Within r2SCAN+rVV10, one HCl molecule in non-crystalline SiO2 of normal mass density from a bond-switching simulation (at one cell's bottleneck, in a ring of 9 Si and 9 O atoms, centred 1.92 Å from the nearest atom of the undisturbed glass, closest contact H to O 2.20 Å, at the transition state) (remark: the glass is a bond-switching model) is found to have a Bader charge of the molecule of 0.02 e, a bond length in the molecule of 1.276 Å, a largest displacement of an atom of the glass of 0.71 Å and a strain energy of the glass of 0.82 eV.

Within r2SCAN+rVV10, one H2 molecule in vitreous GeSe (at one cell's lowest site, centred 2.78 Å from the nearest atom of the undisturbed glass, closest contact H to Se 2.73 Å, at rest) (remark: a learned potential made the glass) is found to have a Bader charge of the molecule of -0.03 e, a bond length in the molecule of 0.752 Å, a largest displacement of an atom of the glass of 0.23 Å and a strain energy of the glass of 0.04 eV.